First-principles data

SCAN+rVV10 run on VMoIr10 in Imm2 (remark: doubtful: it includes the strain energy of another functional's geometry) finished: formation energy referenced to the P-62m phases of MoIr5 and VIr5 = 0.775 meV/atom